* holmium iridium boride (HoIrB2) (No. 62): GGA-PBE density 12.58 g/cm³, energy above competing phases -62 meV/atom, states at Fermi level 0.15 per eV per atom
* β-KFeSiO4: GGA-PBE largest atomic moment 3.56 μB, magnetisation 0.00 T, lead of parallel spins over the best other order -26 meV per magnetic atom